First-principles data

Task: estimate the DFT-LDA result for orthorhombic SrSnO3 in Pnma (+3.6% [001]/[010] shear strain).
Answer: harmonic mean of the directional hole effective masses 1.899 m0

Q: What does HSE06+D3 give for C2N2O in Cmce?
A: The average electron effective mass is 0.92 m0.

Q: What does r2SCAN meta-GGA give for Ce2Au2O2TeS in Imma?
A: The volume is 20.1 A^3/atom.

Task: estimate the r2SCAN meta-GGA result for Ba2Lu2O5 in Ima2.
Answer: maximum first-shell bond length around barium 2.946 angstrom